DFT results

r2SCAN + T-matrix and Boltzmann transport predicts that Ni on the C site (Ni_{C}) in 3C-SiC (q = +2, Ni relaxed into a vacancy–Ni_i-like complex, phonon–electron scattering omitted, n_def = 1 × 10^20 cm^-3) (remark: this method missed its lab check on dopants that give free carriers; the defect's scattering is probably a little low; may not be converged in the phonon mesh) has a lattice thermal conductivity at 300 K (free paths limited by boundaries to 20 nm) of 26.6 W/(m K), a lattice thermal conductivity at 300 K (free paths limited by boundaries to 100 nm) of 50.7 W/(m K) and a lattice thermal conductivity at 300 K (free paths limited by boundaries to 1000 nm) of 75.5 W/(m K).